Computed values

At the r2SCAN+rVV10 level, tetragonal Hf$_{0.5}$Zr$_{0.5}$O$_{2}$:Ge,Ce (P42/nmc, 3.12% Ge and 3.12% Ce relative to all cations) (stress-free, Hf$_{15}$Zr$_{15}$GeCeO$_{64}$ SQS supercell, one configuration) shows an effective coordination of Ce atoms of 7.7, an average bond length of Ce of 2.297 Å, an effective coordination of O atoms of 3.2 and an average bond length of O of 2.126 Å.